{"compound": "LiGaAs2O7", "space_group": "C2", "system": "neutral Ga interstitial, 33-atom cell, from the pure elements", "method": "HSE06", "remark": "doubtful: it includes the strain energy of another functional's geometry", "ΔE_f [eV]": 2.71}
{"compound": "orthorhombic Al2Ga3CuO8", "space_group": "No. 44", "system": "N(O) center (next to 2 Al and 2 Ga), site fraction 1/16", "method": "SevenNet-0+D3(BJ) (machine-learned potential)", "substitution energy E_sub [eV]": 2.63}
{"compound": "monoclinic Ga2In5As3Sb4", "space_group": "No. 8", "system": "V(As)^{0} center (next to 4 In), pure-element reservoirs, 42-atom supercell", "method": "r2SCAN", "remark": "doubtful", "ΔE_f [eV]": 2.48}
{"compound": "orthorhombic HfK2HF5", "space_group": "No. 38", "method": "r2SCAN", "remark": "doubtful: the cell and its end members may not have kept one structure", "enthalpy of mixing ΔH_mix from the P-62m end members K2HfH6 and K2HfF6 [meV per atom]": 8.341}